DFT results

The (101) face of PrZnSbO (No. 129) (Pr termination above ZnO) was studied in r2SCAN meta-GGA, where its outward relaxation of surface Pr atoms relative to the slab center equals -0.31 Å.
Within r2SCAN meta-GGA, the (001) surface of Sr2WO5 (Pnma) (ending in Sr over O) is found to have an outward relaxation of surface Sr atoms relative to the slab center of -0.29 Å.
The (111) face of ZnMn2Se4 (No. 227) (a half-occupied layer of Mn termination above Zn) was studied in r2SCAN meta-GGA, where its outward relaxation of surface Mn atoms relative to the slab center equals -0.34 Å.
Within r2SCAN meta-GGA, the (118) face of BaPd2SbP (No. 139) (Ba termination above Pd) is found to have an outward relaxation of surface Ba atoms relative to the slab center of -0.04 Å.
Within r2SCAN meta-GGA, the (10-1) surface of BaYAgO3 (P21/m) (ending in O over YO) is found to have an outward relaxation of surface O atoms relative to the slab center of -0.08 Å.
The (100) face of NaMo6Cl13 (No. 2) (Na termination above Cl) was studied in r²SCAN+U+rVV10, where its outward relaxation of surface Na atoms relative to the slab center equals -0.69 Å.
Within r²SCAN+rVV10, the (10-2) face of KHC2O4 (No. 14) (K termination above HCO3) is found to have an outward relaxation of surface K atoms relative to the slab center of -0.37 Å.
Within r2SCAN meta-GGA, the (100) face of AgHfO(PO4) (No. 15) (O termination above O and AgHfOP) is found to have an outward relaxation of surface O atoms relative to the slab center of 0.02 Å.
Within r2SCAN meta-GGA, the (110) face of half-Heusler MgPtSb (MgPtSb termination above MgPtSb) is found to have an outward relaxation of surface Mg atoms relative to the slab center of -0.12 Å, an outward relaxation of surface Pt atoms relative to the slab center of -0.20 Å and an outward relaxation of surface Sb atoms relative to the slab center of 0.10 Å.
Within r2SCAN meta-GGA, the (010) face of epsilon-Bi2O3 (No. 56) (O termination above Bi) is found to have an outward relaxation of surface O atoms relative to the slab center of 0.00 Å.
The (001) surface of Cr3S4-type FeTi2S4 (C2/m) (ending in S over Ti) was studied in r2SCAN meta-GGA, where its outward relaxation of surface S atoms relative to the slab center equals 0.07 Å.
Within r2SCAN meta-GGA, the (010) face of Ti2S3 (No. 12) (TiS2 termination above Ti2S2) is found to have an outward relaxation of surface S atoms relative to the slab center of 0.08 Å and an outward relaxation of surface Ti atoms relative to the slab center of -0.53 Å.
The (010) face of Sb2F7 (No. 11) (F termination above Sb) was studied in r²SCAN+rVV10, where its outward relaxation of surface F atoms relative to the slab center equals 0.03 Å.
Within r2SCAN meta-GGA, the (100) surface of LaZn2PN4 (I-42m) (ending in 2 N over LaZn2P) is found to have an outward relaxation of surface N atoms relative to the slab center of -0.07 Å.
Within r2SCAN meta-GGA, the (001) surface of tetragonal Ruddlesden-Popper Sr3Hf2O7 (I4/mmm) (ending in O over Sr) is found to have an outward relaxation of surface O atoms relative to the slab center of -0.01 Å.
Within r²SCAN+rVV10, the (110) face of rock-salt SrS (SrS termination above SrS) is found to have an outward relaxation of surface Sr atoms relative to the slab center of -0.15 Å and an outward relaxation of surface S atoms relative to the slab center of -0.04 Å.
Within r²SCAN+rVV10, the (100) face of Cs2ZnCl4 (No. 62) (Cs termination above 2 Cl, Cl, Zn and Cs) is found to have an outward relaxation of surface Cs atoms relative to the slab center of 0.07 Å.
The (100) face of ZrFe4P2 (No. 136) (P termination above Fe) was studied in r2SCAN meta-GGA, where its outward relaxation of surface P atoms relative to the slab center equals -0.09 Å.
Within r2SCAN meta-GGA, the (10-10) face of SrIn3 (No. 194) (Sr termination above In) is found to have an outward relaxation of surface Sr atoms relative to the slab center of -0.30 Å.
Within r2SCAN meta-GGA, the (10-10) face of ScZrIn (No. 194) (ScIn termination above 2 Zr) is found to have an outward relaxation of surface In atoms relative to the slab center of -0.07 Å and an outward relaxation of surface Sc atoms relative to the slab center of 0.07 Å.
The (001) face of Co(VO)2(PO4)2 (No. 14) (O termination above a half-occupied layer of P and 2 O) was studied in r²SCAN+U, where its outward relaxation of surface O atoms relative to the slab center equals -0.11 Å.
The (10-1) face of BiTeSe (No. 12) (Te termination above Bi) was studied in r²SCAN+rVV10, where its outward relaxation of surface Te atoms relative to the slab center equals -0.43 Å.
Within r2SCAN meta-GGA, the (001) face of Ti3P-type Ta3Si (Ta (out of TaSi) termination above Si (out of TaSi) and Ta) is found to have an outward relaxation of surface Ta atoms relative to the slab center of -0.33 Å.
The (100) face of Ag2VO(P2O7) (No. 14) (O (out of AgO) termination above Ag (out of AgO) and OP) was studied in r²SCAN+U, where its outward relaxation of surface O atoms relative to the slab center equals -0.03 Å.